First-principles data

compound	symmetry	functional	result
Al6RuNi5	Cmmm	DFT (r2SCAN)	principal component of the electric field gradient at the ruthenium site -1.52 ×10²¹ V/m²; ruthenium electric field gradient (EFG) asymmetry parameter 0.42; magnitude of e²qQ/h at the Ru site 16.9 MHz; max. NQR freq. (Ru) 4.92 MHz
PbCuSm	P63mc	DFT (r2SCAN)	PDOS(EF) of samarium 5d orbitals per eV per atom of Sm 0.24; PDOS(EF) of copper 3d orbitals per eV per atom of Cu 0.034; PDOS(EF) of lead 6s orbitals per eV per atom of Pb 0.002; PDOS(EF) of lead 6p orbitals per eV per atom of Pb 0.073
AuAgPd2	I4/mmm	DFT (r2SCAN)	formation energy per atom -0.1 eV per atom
CaPtBi2	P4/nmm	r2SCAN+rVV10	density of states at the Fermi energy including spin-orbit interaction 0.47 per eV per atom
Ga4Cu2Ca3	C2/m	DFT (r2SCAN)	mean net atomic charge of Ca from Bader analysis 1.37 e; mean net atomic charge of Cu from Bader analysis -0.67 e; mean net atomic charge of Ga from Bader analysis -0.70 e
ZnAu2Ca	R-3m	DFT (r2SCAN)	formation energy per atom -0.6 eV per atom
ZrNbNi	P21/m	DFT (r2SCAN)	free-carrier plasma energy without interband screening 4.27 eV; smallest principal Drude plasma energy ħω_p 2.74 eV; ħω of the lowest plasmon 15.51 eV; −ε1/ε2 at 633 nm 0.25; solar absorptance αs (opaque) 36 %; light transmittance τv of a 10 nm layer 19 %
AlAg6Mg8	R-3	DFT (r2SCAN)	hyperbolic bandwidth 0.00 eV; avg. Im ε_inter for λ from 800 to 2500 nm 29